Calculated properties

the formation of [ReO4]⁻ from aqueous [ReO3(OH)(H2O)] with release of H2O and H⁺ was studied in ωB97M-V/C-PCM//B3LYP-D4 with no outer waters and a literature proton hydration energy (remark: the same calculation in ωB97M-V/SMD missed its lab check), where its pKa value at 25 °C equals -11.4.
loss of one Br atom from adsorbed SiBr2Cl2 to the surface, forming SiBrCl2* and Br*, on Si-terminated TiSi2 (C54) (111) was studied in RPBE//rev-vdW-DF2 (remark: not checked against measurements), where its ΔE_r (each adsorbed species calculated separately) equals -0.51 eV.